Simulation summary

LiCl·H₂O (Cmcm) by r2SCAN meta-GGA → modulus of rigidity (G) 16.6 GPa, E 42.1 GPa, Poisson ratio (ν) 0.27, ρ 1.81 g/cm³, bulk modulus 29.7 GPa, elastic anisotropy (universal index) 0.19 [measured: LiCl(H2O) (phase not stated): density 1.78 g/cm³ (298 K)]
Cu₆Zn₃Si (P2₁/m) by r2SCAN meta-GGA → electric field gradient V_zz at Si 1.60 ×10²¹ V/m², EFG asymmetry parameter η at the Si site 0.13